formula; system; theory; remark; result
beta-PbF₂ (111); reaction Pb(TMEDA)* + 2 F* → Pb vacancy + PbF2(TMEDA)(g) (TMEDA = tetramethylethylenediamine) at a top Pb atom (originally bonded to 7 F), 1.35 nm² cell; RPBE//r2SCAN+rVV10; "not checked against measurements; the vacancy's form may be peculiar to r2SCAN+rVV10"; energy required for desorption of the etch product 2.03 eV
chlorinated (-111)-oriented slab of monoclinic HfO₂ with 9.2 × 10¹⁴ chlorine atoms per cm²; top Hf atom (originally bonded to 4 O and 3 Cl) carrying 4 OH (the surface has 4 Cl fewer), 1.31 nm² cell; r2SCAN+rVV10; "a state may be metastable; includes the strain of a crowded layer"; "atomic charge of Hf from Bader analysis 2.73 e; summed ligand Bader charge -2.72 e; displacement of the Hf atom toward the vacuum 1.19 Å; d_min(Hf–surface) 2.02 Å; residual coordination number of the Hf atom to the surface 2"
amorphous multicomponent oxide with In, Ga and Zn cations in a mole ratio of 2:3:1; O atom (bonded to 1 In and 2 Ga at 1.87 to 2.14 Å), defect-free, quenched sample 5; DFT-r2SCAN; "such values missed their lab check; a learned potential made the glass"; "C_Q (e²qQ/h) of ¹⁷O 4.87 MHz; EFG asymmetry parameter η 0.69"
otherwise H-covered Si(110); band of the scissor of SiH2 bonded to C and Ge (one mode per cell) at the reacting site after the step SiH3CH3(g) → SiH2CH3* + H* (at two bonded surface atoms (bare Ge and bare Ge)), 1.3 nm² cell; r2SCAN+rVV10; the product may have lower forms; "vibrational frequency in the harmonic approximation 938 cm⁻¹; ν̃_harm with H replaced by ²H 687 cm⁻¹"
β-Si₃N₄(0001) with NH₂ at 6.0 × 10¹⁴ cm⁻² and NH at 6.0 × 10¹⁴ cm⁻²; reaction N-H* + SiBr4 → N-SiBr3* + HBr (first ligand exchange), 1.50 nm² cell; HSE06-D3(BJ)//r2SCAN+rVV10; "not checked against measurements; includes a rearrangement after desorption"; energy cost of releasing the product molecule from the surface into the gas phase -0.02 eV
amorphous In-Ga-Zn oxide (In:Ga:Zn = 3:1:2); "O atom (bonded to 2 In and 1 Zn; 2.70 Å from the defect) at an O vacancy (charge +2; the missing O was bonded to 1 In, 1 Ga and 1 Zn; nearest metals Zn at 1.8 Å, Ga at 2.0 Å, In at 2.6 Å, In at 3.3 Å and In at 3.4 Å)"; HSE06 on r2SCAN geometries; "such values missed their lab check; a learned potential made the glass; the structure isn't a minimum in HSE06"; C_Q (e²qQ/h) of ¹⁷O 5.51 MHz
Hf₀.₅Zr₀.₅O₂ in the tetragonal P42/nmc structure with Y replacing 3.12% of the cations and F replacing 1.56% of the anions; stress-free, one quasi-random Zr16Hf15YO63F cell; DFT-HSE06; not checked against measurements; ⟨ε∞⟩ 4.55
decomposition of surface-bound BH₂OC(CH₃)(CHC(CH₃)(O)) to adsorbed acetylacetonate and adsorbed BH₂ on molybdenum (321); acac: acetylacetonate; harmonic transition-state theory on r2SCAN+rVV10//rev-vdW-DF2; "the same calculation in rev-vdW-DF2 missed its lab check on barriers; a lower, chelated state may have been missed"; "log₁₀ of the forward rate constant kf (s⁻¹) at 200 °C 8.0; log₁₀ of the forward rate constant kf (s⁻¹) at 300 °C 8.9; log₁₀ of the forward rate constant kf (s⁻¹) at 400 °C 9.5"